Computed values

Compound  Symmetry  Functional  Remark  Enthalpy of mixing ΔH<sub>mix</sub> from the I4/mmm end members NiCu<sub>2</sub> and NiAg<sub>2</sub> [meV atom⁻¹]
NiCuAg  Cmcm  GGA-PBE  doubtful: it includes the strain energy of another functional's geometry  53.93